Al4As3P (P3m1, trigonal) | SevenNet-l3i5+D3(BJ) (machine-learned potential) (remark: without LO-TO splitting) | highest-frequency Γ mode without LO–TO splitting 419 cm^-1